Q: What does HSE06 hybrid DFT give for a neutral Al-on-As antisite (site 5 of 7) in InGa4Al2As7 (space group R3m) (42-atom cell, from the pure elements) (remark: doubtful: it includes the strain energy of another functional's geometry)?
A: The formation energy is 3.07 eV.

Q: What does GGA-PBEsol give for a neutral Hg-on-Se antisite in tetragonal Zn2HgSSe2 (space group No. 119) (30-atom supercell, referenced to the pure elements)?
A: The formation energy is 2.26 eV.